{"compound": "Ru (ruthenium metal)", "space_group": "Fm-3m", "system": "interstitial H at the intrinsic stacking fault on (111)", "method": "RPBE on rescaled r²SCAN geometries (VASP)", "remark": "not checked against measurements", "ΔE_seg, most favourable site in the fault, negative values favouring segregation [eV]": 0.134, "segregation energy at the lowest-energy site near the fault (negative = bound) [eV]": 0.015}